Computed values

compound & system & theory & remark & thermochemical reaction threshold ΔE(0 K) [eV] \\
\hline
electron-induced cleavage of a free TiF(NH₂) molecule into neutral TiF, the NH₂⁺ fragment ion and 2 outgoing electrons & - & CCSD(T)//ωB97X-D3(BJ) & not checked against measurements & 15.32 \\
the gas-phase dissociative electron attachment e⁻ + TaS → Ta + S⁻ & - & CCSD(T)//ωB97X-D3(BJ) & not checked against measurements; some of this molecule's thresholds have a large triples correction; includes a large, rough spin-orbit shift; a ground state's spin is unsure; an atom's spin-orbit lowering may be too small & 3.45 \\
gas-phase dissociative electron attachment e⁻ + AlMeI2 → AlMeI⁻ + I & - & ωB97M-V//ωB97X-D3(BJ) & not checked against measurements & 1.66 \\
free-electron attachment to gas-phase Sb(SiH₃) producing the atomic antimony anion and neutral SiH₃ & - & B2GP-PLYP-D3(BJ)//ωB97X-D3(BJ) & not checked against measurements & 1.22 \\
gas-phase electron-impact dissociative ionization In(PH₃) + e⁻ → PH₃⁺ + In + 2e⁻ & - & CCSD(T)//ωB97X-D3(BJ) & not checked against measurements & 9.84 \\
gas-phase dissociative ionization e⁻ + AlMe(OiPr) → AlMe + OiPr⁺ (rearranged) + 2 e⁻ & - & ωB97M-V//ωB97X-D3(BJ) & not checked against measurements & 8.83 \\
C–Cl bond scission on electron attachment to gas-phase CCl giving C⁻ and neutral Cl & - & ωB97M-V//ωB97X-D3(BJ) & not checked against measurements & 2.86 \\
gas-phase electron-impact dissociative ionization H₂NCH₂CH₂NH₂ + e⁻ → NH₂CH₂CH₂NH⁺ (rearranged) + H + 2e⁻ & parent molecule: ethylenediamine & B2GP-PLYP-D3(BJ)//ωB97X-D3(BJ) & this method's mean absolute error is over its lab check's limit & 9.14 \\